We ran a collision-limit estimate on ωB97M-V//PBE0-D3(BJ) on the gas-phase reaction AlEt3(SMe2) → AlEt3 + Me2S (remark: not checked against measurements) and found that its maximum possible log10 k∞ at 200 °C, k∞ in s⁻¹ is 10.4, its maximum possible log10 k∞ at 300 °C, k∞ in s⁻¹ is 11.8 and its maximum possible log10 k∞ at 400 °C, k∞ in s⁻¹ is 12.7.
We ran DFT-PBEsol on a Ge_Zr center in rock-salt ZrN (remark: not checked against measurements) and found that its hydrostatic strain-induced shift in formation energy at ΔV/V = -1.5% is 25 meV, its hydrostatic strain-induced shift in formation energy at ΔV/V = +1.5% is -34 meV, its E_f(ε) − E_f(0) for biaxial strain ε = -2% in the (001) plane is 19 meV, its E_f(ε) − E_f(0) for biaxial strain ε = +2% in the (001) plane is -97 meV, its formation energy change ΔE_form (uniaxial stress ∥ [100], -1% strain) is 9 meV and its formation energy change ΔE_form (uniaxial stress ∥ [100], +1% strain) is -17 meV.
When Y,Si-codoped t-HfO2 (P42/nmc) with 6.25% Y and 3.12% Si on the cation sublattice and 1.56% of O sites vacant for charge compensation (fully relaxed, single Hf29Y2SiO63 SQS) is calculated with DFT-r2SCAN (remark: the same calculation in r2SCAN+rVV10 missed its lab check; the tetragonal cell is distorted, and is tetragonal only on average; the atoms moved further after the cell was relaxed, which leaves some stress), the mean static dielectric constant at fixed strain is 33.1, the lowest principal static dielectric constant at constant strain is 21.6, the middle principal static relative permittivity at fixed strain is 35.8 and the ε_max^S (static, largest principal value) is 42.0.
We ran r²SCAN+rVV10 on an isolated slab with 4 metal-atom layers built from bulk ferroelectric Pca21 HfO2 in the (101) orientation (c-axis polarization, 1×2 surface periodicity, positive face gaining and negative face losing 1 O²⁻ per 73 Å²) (remark: not checked against measurements; it may have no barrier to the lower form; only metastable) and found that its cation interlayer distance d_1,2, counted from the positive polar face is 1.630 Å, its cation interlayer distance d_2,3, counted from the positive polar face is 1.883 Å and its cation interlayer distance d_3,4, counted from the positive polar face is 1.675 Å.
When the step running along the [001] direction on the (110) facet of NiAl [Pm-3m, cubic] (unreconstructed monolayer-high step on vicinal (210) with 6.1 Å wide terraces, second most favorable edge termination in PBEsol at the midpoint of the chemical potential range, 8-fold Ni as its least coordinated atom, Al-deficient by 0.5 atoms per step repeat compared with bulk plus terraces) is calculated with LDA on rescaled PBEsol geometries (remark: the same calculation in r2SCAN+rVV10 missed its lab check), the step formation energy per period at chemical potentials midway between the elemental limits is 998 meV, the E_step per unit length (μ midway between the pure-element limits) is 351.6 meV/Å, the ledge energy per edge period in equilibrium with a pure nickel reservoir is 643 meV and the ledge energy per edge period in equilibrium with a pure aluminum reservoir is 1353 meV.
We ran DFT-r2SCAN on polar orthorhombic (Pca21) Hf0.5Zr0.5O2 with Al on 6.25% of the cation sites, Sc on 6.25% of the cation sites and compensating vacancies on 3.12% of the O sites (stress-free, one quasi-random Hf14Zr14Al2Sc2O62 cell, uniform polarization reversal with oxygen crossing the cation planes, through Pbcm) (remark: not checked against measurements; a more distorted form of the stress-free polar phase is lower) and found that its ferroelectric switching energy barrier is 145.4 meV per formula unit, its total energy change on polarization reversal with the dopant configuration frozen is 14.0 meV per formula unit and its Ps along c (ΔP/2) is 75.3 μC/cm2.
We ran DFT-r2SCAN on a Zn atom (bonded to 4 O and 1 H; to 4 O without the defect; 1.88 Å from the defect) at an O vacancy holding one H (charge -1; as H on metal; the missing O was bonded to 1 In and 3 Zn; nearest metals Zn at 1.5 Å, Zn at 1.7 Å, Zn at 1.8 Å, Zn at 2.6 Å and Zn at 2.9 Å) in amorphous indium zinc oxide with an atomic In:Zn ratio of 1:3 (remark: not checked against measurements; a learned potential made the glass; metals trap two of the electrons, and in HSE06 such forms are almost never as stable as charge +1; without the cell's charged background, about 0.2 eV higher per unit of positive charge; with the core hole its sign may differ) and found that its initial-state Zn 1s core-level shift (CLS) from the mean Zn binding energy in the defect-free film is 0.14 eV and its Zn 1s binding energy shift in the initial-state approximation, relative to the same atom without the defect is -0.03 eV.
When gaseous RuCl2(OH)⁻ (quintet, anion of: dichloro(hydroxo)ruthenium) is calculated with ωB97M-V//ωB97X-D3(BJ) (remark: the singlet is spin-contaminated, so the true gap may differ much), the electronic energy difference (singlet minus quintet) is 0.47 eV.
We ran RPBE//rev-vdW-DF2 on an adlayer of C6H6 on Mo(111) (1.55 nm² cell) (remark: not checked against measurements) and found that its mean adsorption energy per adsorbate at 0.6 per nm² (negative values mean binding) is -0.41 eV, its mean adsorption energy per adsorbate at 1.3 per nm² (negative values mean binding) is -0.44 eV, its mean adsorption energy per adsorbate at 1.9 per nm² (negative values mean binding) is -0.47 eV and its mean adsorption energy per adsorbate at 2.6 per nm² (negative values mean binding) is -0.01 eV.
We ran rev-vdW-DF2//r²SCAN+rVV10 on the removal of one surface atom as H2O(g) on initially clean, siloxane-terminated α-quartz SiO2(0001) surface after adsorption of 4.9 HF molecules per nm² (lateral cell area of 1.44 nm²) (remark: not checked against measurements; a rebuilt layer, which a real surface needn't reach; an upper bound) and found that its minimum removal energy over the sites sampled, any ligands coming from the surface is 1.27 eV.
When the reaction Co(tmeda)* → Co* + tmeda* on Co/Si-terminated CoSi(100) (tmeda: tetramethylethylenediamine) is calculated with optB88-vdW//rev-vdW-DF2 (remark: the same calculation in rev-vdW-DF2 missed its lab check; DFT didn't follow the whole path), the energy barrier for the surface reaction from the adsorbed initial state is 1.28 eV.
When Ag in place of one Al atom 1.1 Å below the Al-terminated Al3Ti(110) surface is calculated with BEEF-vdW on rescaled rev-vdW-DF2 geometries (remark: the same calculation in rev-vdW-DF2 missed its lab check on pure metals), the substitution energy E_sub (Ag on the Al site, elemental solid reference states) is 1.11 eV and the E_seg (vs. equivalent site 4.0 Å deep, negative when this site is preferred) is -0.47 eV.
When an O atom (of a hydroxyl; neighbours Ga at 1.89 Å (which has 4 O), Zn at 2.10 Å (4 O); H at 0.970 Å; 0.97 Å from the defect) at interstitial H (charge +1; as a hydroxyl; nearest metals Ga at 2.3 Å, Zn at 2.4 Å, Ga at 3.3 Å, Zn at 3.3 Å and Zn at 3.4 Å) in amorphous indium gallium zinc oxide with an atomic ratio of In:Ga:Zn = 1:3:2 is calculated with HSE06 ΔSCF on r²SCAN geometries (remark: a learned potential made the glass; without the cell's charged background, about 0.2 eV higher per unit of positive charge), the O 1s core-level binding energy shift relative to the O average in the defect-free film is 1.82 eV.
When the product complex of the gas-phase silylation Pt(CH2CHCH2)2 + SiH4 → Pt(CH2CHCH2)(SiH3) + CH3CHCH2 (singlet) is calculated with ωB97X-D3(BJ), the r_H–C (bond formed during the reaction) is 1.10 Å and the Mayer bond order of the H–C bond formed in the reaction is 0.96.
When Na2CdSn [P63/mmc, hexagonal] (relaxed using the r2SCAN functional) is calculated with r²SCAN + spin-orbit coupling (remark: its Fermi surface is small, so slight doping could change this greatly), the ballistic-limit conductance per cross-sectional area, current crossing the (0001) plane is 0.0136 ×10¹⁵ S/m², the ballistic-limit conductance per cross-sectional area, current crossing the (10-10) plane is 0.0393 ×10¹⁵ S/m², the ballistic-limit conductance per cross-sectional area, current crossing the (11-20) plane is 0.0395 ×10¹⁵ S/m² and the ballistic-limit conductance per cross-sectional area, current crossing the (10-11) plane is 0.0369 ×10¹⁵ S/m².
When the gas-phase reaction Mo(CO)5(PF3) → Mo(CO)4(PF3) + CO is calculated with ωB97M-V//PBE0-D3(BJ) (remark: this method missed its lab check), the BDE_298 is 158.3 kJ/mol, the reaction free energy at 298 K and 1 bar is 116 kJ/mol, the reaction free energy at 500 K and 1 bar is 86 kJ/mol and the reaction free energy at 700 K and 1 bar is 56 kJ/mol.